Simulation summary

* stepped Si(001)-(2×1) with nonrebonded SB steps, H-terminated except at the reaction site, reaction AsH2* + H* → AsH* + H2(g) (elimination from an adsorbed fragment; the group's H leaves with the other site's H, and its As atom bonds to that site) at two neighbouring atoms of a step's edge (Si-AsH2 and Si-H), lateral cell area of 4.73 nm²: r2SCAN+rVV10 (remark: not checked against measurements) activation energy relative to the initial point of the path 1.99 eV, reverse barrier height with respect to the products in their adsorbed state 1.09 eV
* amorphous SiO2 surface bearing 4.1 OH groups per nm², reaction PhCOOH → C7H5O2* + H* (by O-H scission, opening one of the surface's Si-O bonds; PhCOOH = benzoic acid), slab cell with a surface area of 1.45 nm²: HSE06-D3(BJ)//r2SCAN+rVV10 (remark: r2SCAN+rVV10 missed its lab check on barriers; one patch of a glass that a learned potential made; the slab has a lower form) transition-state energy relative to the adsorbed state 1.34 eV, transition-state level, with the zero of energy at the separated reactants -0.19 eV